Crystal & Space group & System & Functional & Remark & Result \\
\hline
GaAl6P4As3 & Imm2 & neutral As-on-P antisite (site 2 of 2), 28-atom cell & GW (G0W0@r2SCAN) & - & calculated maximum gap around the Fermi energy 1.843 eV; calculated E$_{LUMO}$ − E$_{HOMO}$ 1.843 eV \\
TaAu$_5$ & #38 & (010) slab, film 4.2 angstroms in thickness & DFT (r2SCAN) & - & WF 4.9 eV \\
Nb$_2$VC$_2$ & #12 & (001) slab, film 16.5 angstroms in thickness & r2SCAN+D3(BJ)-ATM+SOC & - & electronic DOS in a window of about ±0.2 eV centered on the Fermi energy 0.532 states/eV per atom \\
CeSi2 & I41/amd & (110) surface, 7.1 Å film & DFT (r2SCAN) & - & E$_{surf}$ 1.0 J/m² \\
Rh3NiGa2 & P-3m1 & (11-20) surface, 6.3 Å film & DFT (PBEsol) & - & WF 4.9 eV \\
Nb$_3$CN$_2$ & #71 & - & PET-OMat-S (machine-learned potential) & - & bulk elastic modulus 277 GPa \\
Ti$_6$CuGa$_2$ & #189 & (10$\bar{1}$0) slab, film 6.3 angstroms in thickness & DFT (r2SCAN) & - & WF 4.2 eV \\
Cs2SnCl6 & P-3m1 & neutral Sn interstitial, 27-atom cell, from the pure elements & r2SCAN+D3(BJ) & doubtful: it includes the strain energy of another functional's geometry & formation energy -0.1 eV \\
CsPS$_3$ & #71 & neutral Cs monovacancy, 40 atoms per supercell & hybrid DFT (HSE06) & doubtful: the k-mesh, or the interpolation on it, may be too coarse & calculated maximum gap around the Fermi energy 2.962 eV \\
HfV3Ga2N2 & P3m1 & neutral V-on-Hf antisite, 32-atom cell, from the pure elements & rVV10 & doubtful: it includes the strain energy of another functional's geometry & formation energy 0.1 eV \\
TaMoRuCo$_5$ & #38 & - & DFT (r2SCAN) & - & average volume per atom 12 Å3/atom \\
Rb2MgCdF6 & Fm-3m & (110) surface, 6.0 Å film & r2SCAN+D3(BJ)-ATM & - & electron affinity 3.6 eV \\